## Zr2ZnGa3 (space group R-3m)
DFT (r2SCAN) results
magnetization: 0.056 T
spin polarization P at the Fermi energy: 8 %

## GdIrCl6 (space group C2)
r²SCAN+rVV10 results
magnetization: 0.40 T